DFT results

RPBE//rev-vdW-DF2 run on C2H5* → CH3CH* + H* on the Al-terminated Al3Ti(110) surface (remark: not checked against measurements) finished: reaction energy with each species adsorbed separately = 0.58 eV
harmonic transition-state theory on optB88-vdW//rev-vdW-DF2 run on loss of one Cl atom from adsorbed SiCl2CH2CHCH2 to the Ni/Si-terminated NiSi(111) surface, leaving SiClCH2CHCH2* and Cl* (remark: the same calculation in rev-vdW-DF2 missed its lab check on barriers; the surface itself rearranges) finished: base-10 logarithm of the per-site reverse rate constant in s⁻¹ at 300 °C and unit coverages = 7.0